DFT results

With PBEsol+U+V (U and V by linear response), we obtain for CaFe3Si4O12 in C2 (element: Fe) a maximum local magnetic moment (PBEsol+U+V) of 3.49 Bohr magnetons. Calculations on V3MoO6 in R3 (element: V) with PBEsol+U+V (U and V by linear response) yield a maximum local magnetic moment (PBEsol+U+V) of 1.65 Bohr magnetons. Calculations on B-phase VO2 (element: V) with PBEsol+U+V (U and V by linear response) yield a maximum local magnetic moment (PBEsol+U+V) of 0.86 Bohr magnetons. With PBEsol+U+V (U and V by linear response), we obtain for rhombohedral BiFeO3 (element: Fe) a maximum local magnetic moment (PBEsol+U+V) of 3.84 Bohr magnetons. With PBEsol+U+V (U and V by linear response), we obtain for FeBrCl in Cmc21, #36 (element: Fe) a maximum local magnetic moment (PBEsol+U+V) of 3.62 Bohr magnetons.